r²SCAN+rVV10 run on As₃Au₃Ba [Pm3̄n, cubic] finished: states at the Fermi level = 0.31 per eV per atom
r2SCAN meta-GGA run on Au₃PdY₂ [Pmm2, orthorhombic] finished: resistivity times mean free path along worst axis = 16.0 ×10⁻¹⁶ Ω m²